DFT results

magnesium niobium oxide Mg<sub>3</sub>Nb<sub>6</sub>O<sub>11</sub> (P-3m1), P<sub>O</sub> center (next to 1 Mg and 3 Nb), on 1 of 22 sublattice sites by GGA-PBEsol => substitution energy 5.2 eV
Al<sub>5</sub>As<sub>3</sub>Sb<sub>2</sub> (Cm), Bi<sub>Sb</sub> center (site 1 of 2), on 1 of 6 sublattice sites by WC (remark: doubtful: it includes the strain energy of another functional's geometry) => substitution energy 0.6 eV
MoSi2-type PdTi<sub>2</sub> (I4/mmm), Ge<sub>Pd</sub> center, on 1 of 9 sublattice sites by HSE => substitution energy 0.3 eV
Sn<sub>2</sub>AsTe (R3m), Ge<sub>As</sub> center, on 1 of 7 sublattice sites by GGA-PBEsol => substitution energy 0.4 eV
Sr<sub>2</sub>SbSnAs (P-1), Si<sub>As</sub> center, on 1 of 6 sublattice sites by r²SCAN => substitution energy 2.6 eV
lanthanum gold copper silicide La<sub>2</sub>AuCu<sub>4</sub>Si<sub>3</sub> (C222), Ga<sub>Si</sub> center (5-fold site), on 1 of 9 sublattice sites by PET-OMAD-S (machine-learned potential) => substitution energy 0.5 eV
Pt<sub>5</sub>Al<sub>3</sub> intermetallic (Pbam), As<sub>Al</sub> center (next to 2 Al and 10 Pt), on 1 of 12 sublattice sites by HSE => substitution energy 3.1 eV
anti-ThCr2Si2-type BiLa<sub>2</sub>O<sub>2</sub>, Nb<sub>La</sub> center, on 1 of 10 sublattice sites by mBEEF (remark: doubtful: it includes the strain energy of another functional's geometry) => substitution energy 4.6 eV